Calculated properties

crystal & space group & system & functional & remark & result \\
\hline
bare In0.5Ga0.5As(110) & - & Cl atom (bonded to Mo) of intact adsorbed MoO2Cl2, coverage 0.69 per nm² & r2SCAN on r2SCAN+rVV10 geometries & the alloy is an ordered stand-in; less sure, as electrons probably drifted into a level that the hole pulls down & Bader charge of Cl with the core hole (hole charge included) 0.10 e; adsorbate's uptake of Bader electrons in response to core ionisation (overstates the charge transfer) 0.50 \\
clean monoclinic HfO$_{2}$($\bar{1}$11) slab & - & Cl atom (bonded to Mo; 4.0 Å above the adsorbate-free surface's top heavy atom) of intact adsorbed MoOCl4, coverage 0.76 per nm² & r2SCAN on r2SCAN+rVV10 geometries & less sure, as electrons probably drifted into a level that the hole pulls down & Bader charge of Cl with the core hole (hole charge included) 0.12 e; adsorbate's uptake of Bader electrons in response to core ionisation (overstates the charge transfer) 0.32 \\
pristine wurtzite ZnO(10$\bar{1}$0) & - & Cl atom (in BCl2; bonded to B) of reacted BCl3 (split into BCl2 (on O and Zn) and Cl (on Zn)), coverage 0.75 per nm² & r2SCAN on r2SCAN+rVV10 geometries & other products may be lower & atoms-in-molecules (AIM) charge on Cl in the ground state -0.69 e; Bader charge of Cl with the core hole (hole charge included) 0.04 e; adsorbate's uptake of Bader electrons in response to core ionisation (overstates the charge transfer) 0.20 \\
Si0.5Ge0.5(100)-(2×1), with one Cl on each dimer atom & - & surface Cl atom (bonded to Ge, and to Mg of the adsorbate; 0.2 Å below the adsorbate-free surface's top heavy atom) beside reacted MgCp2 (turned into C10H10ClMg (with Cl from the slab, on Cl and Si)), coverage 0.82 per nm² & r2SCAN on r2SCAN+rVV10 geometries & one random arrangement of the alloy; other products may be lower & atoms-in-molecules (AIM) charge on Cl in the ground state -0.60 e; Bader charge of Cl with the core hole (hole charge included) 0.00 e \\
Ir(111), with a quarter layer of O in fcc hollows (2×2) & - & Cl atom (in Cl3OW; bonded to W, and to Ir of the surface; one of 3 alike) of reacted WOCl4 (split into Cl3OW (on Ir and O) and Cl (on Ir)), coverage 0.98 per nm² & r2SCAN on r2SCAN+rVV10 geometries & other products may be lower & atoms-in-molecules (AIM) charge on Cl in the ground state -0.44 e; Bader charge of Cl with the core hole (hole charge included) 0.02 e; adsorbate's uptake of Bader electrons in response to core ionisation (overstates the charge transfer) 0.68; range of initial-state Cl 2p3/2 core-level shifts among like atoms (max − min) 0.12 eV \\
hydroxylated (001) surface of anatase TiO$_{2}$ with 4.7 terminal OH groups per nm² & - & Cl atom (bonded to Si, and to Ti of the surface) of intact adsorbed SiH2Cl2, coverage 0.78 per nm² & r2SCAN on r2SCAN+rVV10 geometries & the real surface's full reconstruction is left out; partly dissociated, with a bond stretched by over 18% & atoms-in-molecules (AIM) charge on Cl in the ground state -0.66 e; Bader charge of Cl with the core hole (hole charge included) 0.03 e; adsorbate's uptake of Bader electrons in response to core ionisation (overstates the charge transfer) 0.24 \\
one additional Cl atom incorporated in an amorphous Ir$_{45}$Ta$_{55}$ matrix & - & in one cell, at the highest saddle of the easiest endless path, with nearby atoms Ir 2.27, Ta 2.31, Ta 2.34, Ta 2.40, Ta 2.49, Ta 2.90 Å away & r2SCAN & a learned potential made the glass & Bader charge Q$_{B}$ of chlorine -1.02 e; partial atomic volume Ω_Cl (rough estimate) 17.0 Å3; largest shift in a host atom's position (one tantalum atom) 0.69 Å \\
bare Pt(111) & - & Cl atom (bonded to 3 Pt of the surface) of reacted Si2Cl6 (split into Cl3Si (on Pt), Cl2Si (on Pt) and Cl (on Pt)), coverage 0.94 per nm² & r2SCAN on r2SCAN+rVV10 geometries & other products may be lower & atoms-in-molecules (AIM) charge on Cl in the ground state -0.30 e; Bader charge of Cl with the core hole (hole charge included) 0.04 e; adsorbate's uptake of Bader electrons in response to core ionisation (overstates the charge transfer) 0.71 \\
alpha-Al2O3 & R-3c & Cl on O's site next to La on Al's site, charge +1, atom: Cl with 3 Al at 2.14 to 2.24 Å, 1 La at 2.66 Å and 7 O at 2.68 to 2.76 Å, part of the defect & r2SCAN & - & QTAIM atomic charge of Cl in the ground state -0.86 e \\
bare β-Ga2O3(010) & - & Cl atom (in Cl2HSi; bonded to Si) of reacted SiHCl3 (split into Cl2HSi (on Ga and O) and Cl (on Ga)), coverage 0.73 per nm² & r2SCAN on r2SCAN+rVV10 geometries & the surface is metastable, as it has a lower form; other products may be lower & atoms-in-molecules (AIM) charge on Cl in the ground state -0.72 e; Bader charge of Cl with the core hole (hole charge included) 0.04 e; adsorbate's uptake of Bader electrons in response to core ionisation (overstates the charge transfer) 0.16 \\
Hf & P6$_{3}$/mmc & vacancy-trapped chlorine, Cl next to 5 Hf & r2SCAN & - & QTAIM atomic charge q(Cl) -1.07 e; Cl Bader volume 19.6 Å3 \\
one additional Cl atom incorporated in an amorphous TaC matrix & - & in one cell, at the most stable site, with nearby atoms Ta 2.57, Ta 2.62, Ta 2.73, C 2.79, Ta 2.81, C 2.85, C 2.89, C 2.94, Ta 3.15 Å away & r2SCAN & a most stable site has a host atom moved to another place, and a lower one may have been missed; a learned potential made the glass & Bader charge Q$_{B}$ of chlorine -0.75 e; partial atomic volume Ω_Cl (rough estimate) 6.3 Å3; largest shift in a host atom's position (one carbon atom) 3.00 Å \\